First-principles data

We ran r2SCAN+rVV10 on an isolated Al adatom on single-layer WS₂ (remark: this method missed its lab check on metal adatoms) and found that its adsorption energy from the free atom (negative if bound) is -1.095 eV. We ran DFT-PBEsol on wurtzite ZnS alloyed with Cd at 25% of the cation sites (fully relaxed, one Zn₃₆Cd₁₂S₄₈ SQS, uniform switching through the layered hexagonal (P6_3/mmc) structure) (remark: the same calculation in r2SCAN+rVV10 missed its lab check; real films switch at far lower fields) and found that its intrinsic coercive field from the path's steepest slope (forward) is 36.7 MV/cm and its intrinsic coercive field from the path's steepest slope (backward) is 36.2 MV/cm. We ran DD-PBE0 on HSE06 geometries on Ge on Al's site next to Si on Al's site in wurtzite AlN (P63mc) (charge -1, spin 1/2, about Cs symmetry, nucleus: Al with 4 N at 1.83 to 1.95 Å, 3.24 Å from the atom with the most spin, mean of 2 alike) (remark: this charge is never the stable one) and found that its quadrupole coupling eQVzz/h of ²⁷Al is 3.62 MHz and its net spin on the atom (in its Voronoi cell) is 0.005 electrons. We ran ωB97M-V/SMD//B3LYP-D4 on the second transition state in the aqueous oxidation of the Si-Si bond of SiHF2-SiH3 (a cluster model of silicon) by H2O2 with F⁻ (3 further explicit waters, etchant at 1 mol/L, its parts already together, multistep oxidation; at this point: 3 H transfers) and found that its Si-Si Wiberg bond order (bond to the leaving group) is 0.90, its intrinsic atomic orbital charge on the central Si is 1.30 e and its intrinsic atomic orbital charge on the leaving Si is 0.30 e.